Simulation summary

Formula & Space group & Case & Theory & Mean NN distance [Å] & Average distance from the As site to its 4 nearest neighbors [Å] \\
\hline
orthorhombic Al1 As3 Ga1 In1 & Pmm2 & on the lattice of InGaAlSb3 & PBEsol & 2.692 & 2.715 \\